Computed values

compound  space group  method  ω_p [eV]  r.m.s. Fermi speed [×10⁵ m/s]  ρ_0 × λ [×10⁻¹⁶ Ω m²]  lowest plasma frequency ω_p [eV]  largest intraband plasma frequency [eV]  resistivity × MFP along the best axis [×10⁻¹⁶ Ω m²]
Ca5Ag2Sn5  C2/m  DFT (r2SCAN)  3.41  5.53  25.2  3.35  3.53  23.9
rhombohedral ZrV2Fe9  R-3m  DFT (r2SCAN)  2.75  2.87  22.4  2.67  2.91  19.7
hexagonal SrCaGa2Si2  P6_3/mmc  DFT (r2SCAN)  3.13  4.48  23.3  3.12  3.13  22.7
rhombohedral Nb4VSn2  R-3m  DFT (r2SCAN)  2.68  3.04  22.4  2.38  2.82  19.6